Calculated properties

HSE06 run on α-alumina, zirconium–fluorine defect pair (Zr_Al–F_O), charge-state-specific ground-state geometry (remark: the supercell may bias an open shell's anisotropy; not checked against measurements) finished: sensitivity of the defect formation energy to biaxial tensile strain in the (001) plane, charge state -1, electron chemical potential at the VBM = -564 meV/%, rate of change of the formation energy with uniaxial-stress tensile strain along [100], q = -1, Fermi energy at the valence band edge, lowest value over orientations = -252 meV/%, formation energy change per unit tensile strain under [100] uniaxial stress, highest value over orientations, q = -1, E_F at the valence band maximum = -120 meV/%